Simulation summary

SnPtSe2S2, two-dimensional structure, in-plane strain: +1.5%, biaxial | DFT (PBEsol) | ionization potential 5.55 eV
CoCu [Cmmm] | EAM (force field) (remark: without LO-TO splitting) | highest zone-center phonon frequency 301 cm⁻¹
AgCuCd [Imma] | MACE-MPA-0 (machine-learned potential) | volume 17.5 Å³ per atom
MgBe2P2 [P-3m1] | DFT-LDA | volume 13.8 Å³ per atom
NaI [Pm-3m] | DFT (PBE) | calculated smallest direct gap 2.824 eV [measured: NaI (Fm-3m): band gap = 5.8 eV]
LaLuAl2O6 [I-42m], 3 GPa | PBE+D3(BJ) | mean electron effective mass 0.72 electron masses
Ga2AlBN4 [Pm] | DFT (PBEsol) | hole mass (harmonic mean over directions) 0.609 m_e
ZrSiC2 [P-4m2] | SevenNet-0 (machine-learned potential) (remark: doubtful: it relaxed to a cell whose proportions differ from the given one's by over 8%) | lowest optical phonon at the zone centre (negative if imaginary) 240.4 cm⁻¹
ordered In1.5Al1.5NP2 [P3m1] | MACE-MPA-0 (machine-learned potential) | volume 19.8 Å³ per atom
MoTeSe [R3m], +1% biaxial strain in the (0001) plane | MACE-MPA-0+D3(BJ) (machine-learned potential) | volume 22.4 Å³ per atom
epsilon-FeSi [P213], +2% biaxial strain in the (111) plane, other dimensions held | r2SCAN meta-GGA | mean distance to the nearest neighbour 2.280 Å | shortest distance from Fe to its first shell of neighbours 2.259 Å | longest distance from Fe to its first shell of neighbours 2.755 Å
In3GaN3As [P3m1], +2% biaxial strain in the (11-20) plane, other dimensions held | SevenNet-0 (machine-learned potential) (remark: doubtful: it relaxed to a cell whose proportions differ from the given one's by over 8%) | lowest optical phonon at the zone centre (negative if imaginary) 33.58 cm⁻¹